Calculated properties

Q: What does r²SCAN give for the (100) surface of Sn3O4 [Pbam] (10.9 Å film)?
A: The ionization potential is 5.42 eV.

Q: What does LDA give for a neutral Si vacancy (site 2 of 3) in a sheet of SiAs (36-atom cell, As-rich) (remark: doubtful: it includes the strain energy of another functional's geometry)?
A: The formation energy is 2.10 eV.